* zirconium mononitride [Fm3̄m], vacancy-mediated migration of Ag, N-site substitutional–vacancy pair, vacancy also on the N site: optB86b-vdW on r2SCAN geometries (remark: the same calculation in r2SCAN missed its lab check) diffusion activation energy at constant vacancy concentration 3.25 eV
* Cr adatom on free-standing 1L 1H-WS₂ with one V_W point defect: RPBE on r2SCAN+rVV10 geometries (remark: the same calculation in r2SCAN+rVV10 missed its lab check) binding strength at the deepest site, measured from the isolated atom (positive if bound) 9.39 eV, energy of the lowest-energy site referenced to the adatom on the pristine sheet -8.85 eV
* clean tungsten (110) surface, reaction Hf(MeCp)2Me(OMe) → C14H19HfO* + H* (by C-H scission; Hf(MeCp)2Me(OMe) = methoxo(methyl)bis(methylcyclopentadienyl)hafnium) at a full inhibitor layer of acetic acid (bound by AcOH → C2H3O2* + ½ H2; 7.4 per nm²), less one molecule per cell,, in-plane cell area 1.48 nm²: optB88-vdW//r2SCAN+rVV10 (remark: not checked against measurements; a product has no bond to the surface, and might desorb) reaction energy from the separated reactants to the adsorbed products 0.67 eV
* gaseous CHFCl, name: chlorofluoromethyl radical: PBE0-D3(BJ)//ωB97X-D3(BJ) (remark: this method's mean absolute error is over its lab check's limit) adiabatic EA 0.92 eV
* surface reaction IrO₃_ads → IrO₂_ads + O_ads on single-crystal Ir(111): optB88-vdW//rev-vdW-DF2 (remark: the same calculation in rev-vdW-DF2 missed its lab check) intrinsic activation energy of the surface step, from the adsorbed reactant 0.32 eV
* adsorbate-free Cu(111), O atom (bonded to Mo) of intact adsorbed MoO2Cl2, surface coverage 1.14 nm⁻²: r2SCAN ΔSCF on r2SCAN+rVV10 geometries (remark: its lab check passed, but had no case like this; partly dissociated, with a bond stretched by over 18%; at best metastable, as a reacted form is lower) binding energy Eb of the oxygen 1s level with respect to the Fermi energy after calibration to one experimental line 529.82 eV
* silicon (100) surface in the 2×1 reconstruction with one hydrogen atom bonded to each dimer atom, surface Si atom (bonded to H and 2 Si, and to C of the adsorbate; 0.1 Å above the adsorbate-free surface's top heavy atom) beside reacted EtCOOH (inserted into a surface Si-Si bond), surface coverage 0.85 nm⁻²: r2SCAN on r2SCAN+rVV10 geometries (remark: other products may be lower) Q_Bader of Si (ground state) 1.29 e, Bader atomic charge q(Si) in the core-hole final state, hole charge counted -0.07 e
* the gas-phase dissociative electron attachment e⁻ + HfH2F2 → HfHF2⁻ + H: r2SCAN-D4//ωB97X-D3(BJ) (remark: not checked against measurements) thermochemical reaction threshold ΔE(0 K) 2.59 eV
* aqueous-phase silicon–nitrogen bond scission by H₃PO₄ in silicon oxynitride modeled as the Si(OSiH₃)₃-NHSiH₃ cluster, associative pathway, 3 additional explicit waters, etchant concentration 1 mol/L: PBE0-D3(BJ)/SMD//B3LYP-D4 (remark: this method missed its lab check) ΔGRC relative to isolated reactants (T = 25 °C) 23.9 kJ mol⁻¹, G_rel of the 1st TS (forming Si–O bond, 25 °C, zero at separated reactants) 56.6 kJ mol⁻¹, G(adduct intermediate) − G(separated reactants) at 25 °C 16.9 kJ mol⁻¹, free energy of the second transition state (Si–N bond breaking) relative to the isolated reactants at 25 °C 22.4 kJ mol⁻¹, Gibbs energy ΔG of the post-reactive complex relative to the reactants at infinite separation (25 °C) -19.9 kJ mol⁻¹
* surface reaction Mo(NH)I₂(ads) + H(ads) → Mo(NH)I(ads) + HI(ads) on Mo/N-terminated β-Mo₂N(001): rev-vdW-DF2 (remark: this method missed its lab check; the program warned about an electronic state; only an estimate, as no saddle converged) activation energy relative to the separately adsorbed reactants 2.18 eV
* rutile TiO2, (110) film clamped to the lattice of RhO2, space group Cmm2, the ideal rutile cell's axes a ≤ b, single domain at 0 K and fixed strain: LDA (remark: the same calculation in r2SCAN+rVV10 missed its lab check; the cell is polar, so this may be a frozen ferroelectric's response; undoped rutile TiO2 comes out much too soft) lowest eigenvalue of ε(0) 101, principal static dielectric constant ε2 (ε1 ≤ ε2 ≤ ε3) 147, max. principal static k-value 211
* Hf + Bi system (two neutral atoms in free space), lowest-energy electronic state found: scalar-relativistic r2SCAN energy of the next electron configuration found above the lowest at 1.1 Å separation 0.43 eV, energy of the next electron configuration found above the lowest at 1.4 Å separation 0.14 eV, energy of the next electron configuration found above the lowest at 1.5 Å separation 0.06 eV, energy of the next electron configuration found above the lowest at 1.6 Å separation 0.65 eV, energy of the next electron configuration found above the lowest at 1.8 Å separation 0.05 eV, energy of the next electron configuration found above the lowest at 2 Å separation 0.36 eV
* CH3CH2SH(ads) on the clean (110) face of RuO₂, molecular adsorbate, areal density 0.85 nm⁻²: r2SCAN+rVV10 (remark: the slab's magnetism is unchecked; the slab's magnetism is probably much exaggerated; at best metastable, as a reacted form is lower in r2SCAN+rVV10) length of the shortest adsorbate-to-surface S-Ru bond 2.43 angstrom, d_min(H···O) for S-H···O hydrogen bonds donated by the adsorbate 2.12 angstrom, largest S-H bond length change upon adsorption 0.015 angstrom, largest C-H bond length change upon adsorption 0.014 angstrom
* normal In-O bond near the interface of a-Al₂O₃ on a-In₃GaZn₂O₈, 1.7 Å into the amorphous In3GaZn2O8 from interface 1, total charge 0, reaction: among the atoms of In-O + HF, a step that breaks In-O, Zn-O, O-Al and O-H and forms Ga-F, In-O, In-O and O-H: HSE06 (remark: one path at one site in one model; not checked against measurements) ΔE = E_final − E_initial -0.88 eV
* amorphous In-Zn oxide (In:Zn = 1:1), O atom (bonded to 4 Zn; 2.95 Å from the defect) at interstitial H (charge -1; as H on metal; nearest metals Zn at 1.7 Å, In at 1.8 Å, In at 3.1 Å, Zn at 3.1 Å and In at 3.3 Å): HSE06 on r2SCAN geometries (remark: such values missed their lab check; a learned potential made the glass; usually not the lowest form at this charge; includes a lasting rearrangement of the glass) ¹⁷O quadrupole coupling constant (C_Q) 1.91 MHz
* Cl-atom loss on electron ionization of gaseous TaCl₂Br₃ (products: TaClBr₃⁺ + Cl + 2 e⁻): PBE0-D3(BJ)//ωB97X-D3(BJ) (remark: not checked against measurements) thermochemical reaction threshold ΔE(0 K) 10.50 eV
* Cl + Co system (two neutral atoms in free space), most stable electronic state found, E = 0 for the dissociated atoms: scalar-relativistic ωB97M-V (remark: not checked against measurements) interaction potential at an internuclear distance of 1.8 Å -2.654 eV
* Tc + Ba system (two neutral atoms in free space), collision: head-on, energy: CM frame, electronic state: lowest found: scalar-relativistic MP2 (remark: not checked against measurements) r_min(E = 30 eV) 1.476 angstrom, r_min(E = 100 eV) 1.221 angstrom, r_min(E = 300 eV) 0.975 angstrom, r_min(E = 1000 eV) 0.716 angstrom
* α-PbO₂-type TiO₂ co-doped with 1 La on Ti sites and 1 F on O sites in 16 formula units, minimum-energy configuration among those examined, symmetry P1, at zero applied stress: r2SCAN+rVV10 (remark: not checked against measurements; the α-PbO2-type cell is partly reconstructed; the α-PbO2-type cell's phonons weren't tested) avg. bond distance for Ti 1.937 angstrom, effective number of nearest neighbors around Ti 5.4, avg. bond distance for La 2.341 angstrom, effective number of nearest neighbors around La 6.3
* C_Si + H near the 4H-SiC/SiO₂ interface (polar faces), 0.8 Å inside 4H-SiC from interface 1, SiO₂/4H-SiC on the (0001) Si face: r²SCAN (remark: one site in one model; one charge is only metastable; the passivant doesn't stay bonded at the defect; includes a wider rearrangement of the stack; its depth differs with its charge; the same calculation in HSE06 missed its lab check) defect level (+3/+1) above EV of 4H-SiC -0.38 eV, defect level (+2/+1) above EV of 4H-SiC -1.20 eV
* polar o-Hf₀.₅Zr₀.₅O₂ with 6.25% of the cations replaced by La and 1.56% of the O sites left vacant as compensation, in-plane cell vectors of the polar phase's (001) plane scaled by -2% biaxial strain, own orientation of lowest energy, one special quasi-random Hf₁₅Zr₁₅La₂O₆₃ cell: LDA (remark: not checked against measurements) energy difference from the polar Pca2_1 film, E − E_film(Pca2_1) -23.5 meV per formula unit
* a-InGaZnO (In:Ga:Zn = 10:1:1), O atom (bonded to 4 In at 2.12 to 2.38 Å), quenched structure 1, no defects: r2SCAN with semicore states (remark: such values missed their lab check; a learned potential made the glass) ¹⁷O quadrupole coupling constant (C_Q) 3.54 MHz
* Mo(NtBu)2(NMe2)2 adsorbed on 4H-SiC(0001), with one OH on each top Si atom, molecular adsorbate, areal density 0.56 nm⁻²: rev-vdW-DF2//r2SCAN+rVV10 (remark: not checked against measurements; an idealized termination) adsorbate binding energy Eb (more negative = stronger binding) -0.71 eV
* a Si vacancy near the interface of Si4O5N2 on Si(001), 1.8 Å into the Si from interface 2, at a site bonded to 4 Si: HISS (remark: one site in one model; includes a wider rearrangement of the stack; not converged with the cell's size; the same calculation in HSE06 missed its lab check) defect level (0/-1) above EV of silicon 1.08 eV
* NH₂O⁻-mediated Si–N bond breaking in the SiF₃-N(SiH₃)₂ cluster model of silicon nitride in water, associative pathway, 3 additional explicit waters, etchant concentration 1 mol/L: r2SCAN-D4/SMD//B3LYP-D4 (remark: this method missed its lab check) free energy of the fourth transition state (forming the Si–O bond) with respect to the isolated reactants at 25 °C -43.2 kJ mol⁻¹, ΔG for forming the fourth intermediate, an adduct, from the isolated reactants at 25 °C -60.5 kJ mol⁻¹, Gibbs free energy of TS5 (H transfer) relative to the separated reactants at 25 °C -55.7 kJ mol⁻¹, Gibbs energy change from the separated reactants to the fifth intermediate (adduct) at 25 °C -61.3 kJ mol⁻¹, Gibbs energy ΔG of the post-reactive complex relative to the reactants at infinite separation (25 °C) -94.4 kJ mol⁻¹
* a-Al₂O₃ slab with 7.2 surface OH per nm², reaction [C6H6N]* + Mo(PhEt)2 → [C6H6N]Mo(PhEt)* + PhEt (Mo(PhEt)2 = bis(ethylbenzene)molybdenum) at a full inhibitor layer of aniline (bound by aniline + OH* → C6H6N* + H2O; 4.5 per nm²), 1.11 nm² supercell, gas pressure 10 Pa: transition-state theory on HSE06-D3(BJ)//r2SCAN+rVV10 (remark: not checked against measurements; one patch of a glass that a learned potential made; the slab has a lower form; with estimated vibrations) Arrhenius desorption energy E_des of the gaseous product, T = 250 °C 0.55 eV, log10 k_des (k_des in s⁻¹) for the gaseous product at 250 °C 11.4
* the reaction TaF4* → TaF3* + F* on Si-terminated TaSi2(10-12): optB88-vdW//rev-vdW-DF2 (remark: the same calculation in rev-vdW-DF2 missed its lab check; the barrier may be far too high, as the path may not begin at the reactant's lowest pose) intrinsic activation energy of the surface step, from the adsorbed reactant 0.73 eV
* Ta,N-codoped polar orthorhombic HfO₂ (Pca2₁) with Ta on 3.12% of cation sites and N on 1.56% of anion sites, fully relaxed, single Hf₃₁TaO₆₃N SQS: r2SCAN+rVV10 (remark: not checked against measurements) bulk modulus K (VRH) 230 GPa, Hill-averaged shear modulus 122 GPa
* a-InGaZnO (In:Ga:Zn = 2:1:2), Ga atom (bonded to 4 O; 3.56 Å from the defect) (the lower in coupling of 2 such) at an O vacancy holding one H (charge +1; as H on metal; the missing O was bonded to 1 In and 2 Ga; nearest metals Ga at 2.1 Å, Ga at 2.4 Å, In at 2.7 Å, Zn at 3.2 Å and Zn at 3.2 Å): r²SCAN (remark: such values missed their lab check; a learned potential made the glass) ⁷¹Ga quadrupole coupling constant (C_Q) -18.5 MHz, ηQ 0.67
* amorphous HfO₂/amorphous In₃GaZn₂O₈ heterostructure, Ga atom (bonded to 5 O at 1.88 to 1.96 Å; 3.5 Å into the amorphous In3GaZn2O8 from the interface) in a stack: HSE06 ΔSCF (remark: atoms' shifts narrowly missed their lab check; one small model of the interface) Ga 2p chemical shift from the average binding energy in the bulk-like region of the amorphous In₃GaZn₂O₈ 0.20 eV
* Ru adatom on bare TaC(100): r2SCAN+rVV10 (remark: this method missed its lab check on metal adatoms) E_ads (vs. isolated atom, negative = bound) -4.565 eV
* splitting of a free RhOBr molecule into neutral RhBr and O fragments: B2GP-PLYP-D3(BJ)//ωB97X-D3(BJ) (remark: not checked against measurements) bond dissociation energy D_0 4.04 eV